{"compound": "diffusion of the interstitial C along the Σ5 (210)[001] symmetric tilt grain boundary in CsCl-type NiAl", "method": "DFT (PBEsol)", "remark": "not checked against measurements", "defect segregation energy, E_seg, from the NiAl bulk to the boundary (negative for attraction) [eV]": -1.86}